Within r²SCAN on HSE06 geometries, W on Hf's site in HfO2 in Pca21 (charge +1, spin 1/2, about C1 symmetry, nucleus: Hf with 7 O at 2.03 to 2.26 Å, 3.48 Å from the atom with the most spin) (remark: the electron may be partly the host's own) is found to have a ∫(ρ↑ − ρ↓) dV over the atom's Voronoi cell of 0.003 electrons.
The complex formed by a S dopant on a C site and a Be dopant on a Si site in 4H-SiC (4H polytype, charge +1, spin 1/2, on the hexagonal site of Si and the quasi-cubic site of C, about C1 symmetry, nucleus: Si with 4 C at 1.87 to 1.89 Å, 1.87 Å from the atom with the most spin, the higher in isotropic coupling's size of 2 such) was studied in r²SCAN on HSE06 geometries, where its ∫(ρ↑ − ρ↓) dV over the atom's Voronoi cell equals 0.001 electrons.
Within r²SCAN on HSE06 geometries, Ir on Zr's site in monoclinic ZrO2 in P21/c (charge -2, spin 1/2, about C1 symmetry, nucleus: Zr with 7 O at 2.03 to 2.29 Å, 3.81 Å from the atom with the most spin) (remark: this charge is never the stable one) is found to have a ∫(ρ↑ − ρ↓) dV over the atom's Voronoi cell of 0.005 electrons.